DFT results

- B5N4P (space group Imm2), neutral B vacancy (next to 2 N and 2 P), 70-atom cell: GGA-PBEsol (remark: doubtful: the cell isn't fully relaxed) density of states within about 0.4 eV of the Fermi energy 0.058 states/eV per atom
- (110) CaCu2Ga4Y surface (space group Amm2), 5.3 Å film: LDA (remark: doubtful: it includes the strain energy of another functional's geometry) specific surface energy 1.58 J/m2